DFT results

At the DFT-PBEsol level, Ru4SiGe [Pmc2_1, no. 26] shows a theoretical band gap of 0.00 eV.
According to DFT-r2SCAN, CrRh5 intermetallic [P4/mmm, no. 123] (+1.2% [100] uniaxial strain) has a theoretical band gap of 0.00 eV.
At the DFT (LDA) level, the magnesium beryllium zinc sulfide MgBe2Zn2S5 [R3m, no. 160] (-3% (10-10) biaxial strain) (remark: doubtful: the result may owe much to the strain of another method's geometry) shows a theoretical min. direct gap of 2.624 eV.
At the rVV10 level, CuAl2-type iron digermanide shows a net magnetic moment μ of 0.42 μB per atom.